* m-hafnium oxide, carbon interstitial defect, spin state with total moment 1 μB for defect charge -3 and 0 μB for defect charge -4, metastable form of the defect at charge -4: r2SCAN (remark: one charge is never the lowest (negative U); the same atoms are lower as another defect; the host also self-traps holes; such barriers missed their lab check, and real ones can be far lower) Marcus barrier for hole capture in charge state -4 1.07 eV